* MgZn2S3 (space group Cm), (010) surface, 11.5 Å thick layer: LDA electron affinity 3.59 eV
* litharge (lead monoxide), freestanding sheet, N = 3 layers: rev-vdW-DF2 electron affinity 2.71 eV